Simulation summary

According to DFT (PBEsol), TiPbLa$_2$O$_6$ (No. 148) has a static permittivity of 77.0.
According to DFT (r2SCAN), TaLi$_3$Se$_2$Te$_2$ (No. 9) (remark: doubtful: it includes the strain energy of another functional's geometry) has an energy relative to the Cmm2 order of 1.872 meV/atom.
According to DFT (PBEsol), PbSi$_3$C$_3$Sn (No. 8) has a volume of 15.3 Å³ per atom.
According to DFT (PBEsol), calcium digermanide (No. 139) has a density of states within about 0.2 eV of the Fermi level of 0.421 states/eV per atom, a mean Fermi velocity of 8.947 10⁵ m/s, a shear modulus (Hill average) of 20.07 GPa, a Young's modulus (Hill average) of 53.76 GPa, an energy relative to the R-3m structure of 162.8 meV/atom and a Poisson's ratio (Hill average) of 0.339.
At the PBE+D3(BJ) level, cubic RbPbBr3 (Pm-3m) (remark: without LO-TO splitting) shows a top optical phonon of 108 cm⁻¹.
At the DFT (r2SCAN) level, InScYN$_3$ (No. 6) shows a mean electron mass of 0.49 electron masses.
At the PBE+U level, Ni$_2$K$_2$RbF$_7$ (No. 139) shows an energy of formation of -2.71 eV per atom.
At the DFT (PBEsol) level, Fe6PdNi (P4/mmm) shows a net moment of 2.12 μB per atom.
According to DFT-LDA, YSc2In2N5 (Imm2) (+1% uniaxial strain along [100], other dimensions held) has a computed band gap of 0.87 eV.
According to PET-OMat-S (machine-learned potential), FeMnLi$_2$O$_4$ (No. 3) (+0.75% [010] uniaxial strain) has an energy relative to the unstrained cell of 0.206 meV/atom and a uniaxial stress, positive in tension of 0.957 GPa.
According to DFT (r2SCAN), Hf$_2$LaNaO$_6$ (No. 123) (remark: doubtful) has a hole mass (harmonic mean over directions) of 1.652 m_e.
According to DFT (PBEsol), ordered Tl$_3$Si$_{0.5}$Ge$_{0.5}$F$_7$ (No. 65) (ε$_{biax}$ = +1.2% in the (100) plane) has a mean electron mass of 0.49 electron masses.